First-principles data

Calculations on the reaction [C5H15NSi]* + HfCl4 → [C5H15NSi]·HfCl4 at a full inhibitor layer of (dimethylamino)trimethylsilane (bound by SiMe3(NMe2) → SiMe3(NMe2)*; 0.9 per nm²) on amorphous Al2O3 with 7.2 × 10¹⁴ F atoms/cm² (cell footprint 1.11 nm², gas pressure set to 10 Pa) with transition-state theory on ωB97M-V//r²SCAN+rVV10 (remark: not checked against measurements; one patch of a glass that a learned potential made; the slab has a lower form; with estimated vibrations) yield a base-10 logarithm of the per-site net rate in s⁻¹ at 150 °C, assuming no competing reactions of -19.6, a base-10 logarithm of the per-site net rate in s⁻¹ at 250 °C, assuming no competing reactions of -13.5 and a base-10 logarithm of the per-site net rate in s⁻¹ at 350 °C, assuming no competing reactions of -10.7.
With transition-state theory on optB88-vdW//r²SCAN+rVV10, we obtain for the reaction Ru(cymene)(chd·H)* + H2 → RuH(cymene)(chd·H)* + H* (with that H on an atom that held the fragment) on O-Ru(cymene)(chd·H)*-decorated amorphous Ta2O5 (4.7 OH per nm²), made by O-H* + Ru(cymene)(chd) → O-Ru(cymene)(chd·H)* (cell footprint 1.27 nm², gas pressure set to 10 Pa) (remark: not checked against measurements; a lower path may exist; one patch of a glass that a learned potential made; the slab has a lower form; with estimated vibrations) a log10 of the rate constant from the adsorbed state in s⁻¹ at 250 °C of 1.7.